DFT results

At the LAK on r2SCAN geometries level, a Ga atom (neighbours O at 1.79, 1.83 and 1.85 Å; nearest metal Ga at 2.90 Å; 1.86 Å from the defect) at an O vacancy (charge +1; the missing O was bonded to 2 Ga and 1 Zn; nearest metals Ga at 1.7 Å, Ga at 1.9 Å, Zn at 2.3 Å, Ga at 3.6 Å and In at 3.8 Å) in low-density non-crystalline InGaZnO$_4$ (mass density 4.75 g/cm³) (remark: a learned potential made the glass; this form is never the stable one in HSE06) shows a s-channel spin population in the atom's projector augmented-wave sphere of 0.032 electrons, a p-orbital spin population in the atom's PAW sphere of 0.052 electrons and a d component of the site-projected spin magnetisation (PAW sphere) of 0.014 electrons.